Simulation summary

bare W(110), reaction ZrCp(NMe2)3 → C11H22N3Zr* + H* (by C-H scission; ZrCp(NMe2)3 = (cyclopentadienyl)tris(dimethylamido)zirconium) at a full inhibitor layer of aniline (bound by aniline → C6H6N* + ½ H2; 2.0 per nm²), less one molecule per cell,, 1.48 nm² cell by r²SCAN+rVV10 (remark: not checked against measurements) => apparent activation energy relative to the separated reactants -1.41 eV, activation barrier from the adsorbed state 0.25 eV, TS energy on the inhibited surface relative to that on the uninhibited surface, each at its best site 2.11 eV, reaction energy to the adsorbed products, relative to the separated reactants -2.71 eV
amorphous SiO2 with 4.1 OH per nm², reaction O-H* + Ru(tmm)(CO)3 → O-Ru(CO)3(tmm·H)* (Ru(tmm)(CO)3 = tricarbonyl(trimethylenemethane)ruthenium) at a full inhibitor layer of butyltrihydroxysilane (bound by Si(nBu)(OH)3 + H* → SiC4H11O2* + H2O; 2.8 per nm²), less one molecule per cell,, 1.45 nm² cell by ωB97M-V//r²SCAN+rVV10 (remark: not checked against measurements; one patch of a glass that a learned potential made; the slab has a lower form) => apparent activation energy relative to the separated reactants 0.27 eV, activation barrier from the adsorbed state 0.98 eV, TS energy on the inhibited surface relative to that on the uninhibited surface, each at its best site 0.14 eV, reaction energy to the adsorbed products, relative to the separated reactants -0.83 eV
Mo (110), bare, reaction Mo(CO)6 → Mo(CO)5* + CO* at a full inhibitor layer of aniline (bound by aniline → C6H6N* + ½ H2; 2.6 per nm²), cell footprint 1.54 nm² by optB88-vdW//r²SCAN+rVV10 (remark: not checked against measurements) => apparent activation energy relative to the separated reactants 0.94 eV, activation barrier from the adsorbed state 1.54 eV, TS energy on the inhibited surface relative to that on the uninhibited surface, each at its best site 5.26 eV, reaction energy to the adsorbed products, relative to the separated reactants -0.62 eV
non-crystalline SiCN hydrogenated to 39 at.% H (cell formula Si₃₆N₂₂C₂₈H₅₄), reaction Si-C + HBr → Si-Br + H-C of one molecule with one Si-C bond, at one 1.89 Å bond picked for a low transition state, with the attacked Si bonded to 1 H, 2 N and 1 C, and the leaving C to 1 H and 3 Si at angles of 99°, 112° and 124° to the bond by rev-vdW-DF2 on r²SCAN+rVV10 geometries (remark: barely checked against measurements; the glass is a bond-switching model; probably about 0.2 eV too low, to judge by coupled cluster on molecules; the highest of 2 saddles) => TS energy (relative to the isolated molecule and bare glass) 0.48 eV, barrier height from the molecule's lowest-energy configuration adjacent to the bond 0.98 eV
amorphous Si3N4, reaction Si-N + H2 → Si-H + H-N of one molecule with one Si-N bond, at one 1.74 Å bond picked as typical, with the attacked Si bonded to 4 N, and the leaving N to 3 Si at angles of 109° and 130° to the bond by r²SCAN on r²SCAN+rVV10 geometries (remark: barely checked against measurements; a learned potential made the glass; probably about 0.2 eV too low, to judge by coupled cluster on molecules; the attacked bond doesn't fully break) => TS energy (relative to the isolated molecule and bare glass) 2.31 eV, barrier height from the molecule's lowest-energy configuration adjacent to the bond 1.51 eV
bare (100) face of TiN, reaction [C6H5S]* + Ru(tmm)(CO)3 → [C6H5S]Ru(tmm)(CO)2* + CO (Ru(tmm)(CO)3 = tricarbonyl(trimethylenemethane)ruthenium) at a full inhibitor layer of benzenethiol (bound by PhSH → C6H5S* + ½ H2; 2.8 per nm²), less one molecule per cell,, cell footprint 1.78 nm² by optB88-vdW//r²SCAN+rVV10 (remark: not checked against measurements; an unconfirmed saddle) => apparent activation energy relative to the separated reactants 0.43 eV
amorphous TiO2 with 4.1 OH per nm², reaction TiCl4 → TiCl3* + Cl*, 1.46 nm² cell by ωB97M-V//r²SCAN+rVV10 (remark: r2SCAN+rVV10 missed its lab check on barriers; one patch of a glass that a learned potential made) => apparent activation energy relative to the separated reactants -1.02 eV
Ru (0001), bare, reaction Ru(EtCp)(NC4H4) → C11H12NRu* + H* (by C-H scission; Ru(EtCp)(NC4H4) = (ethylcyclopentadienyl)(pyrrolyl)ruthenium) at a full inhibitor layer of acetic acid (bound by AcOH → C2H3O2* + ½ H2; 7.6 per nm²), less one molecule per cell,, cell footprint 1.57 nm² by r²SCAN+rVV10 (remark: not checked against measurements; the top may be a constrained point on the way into the layer) => apparent activation energy relative to the separated reactants 1.07 eV, activation barrier from the adsorbed state 1.71 eV, TS energy on the inhibited surface relative to that on the uninhibited surface, each at its best site 4.53 eV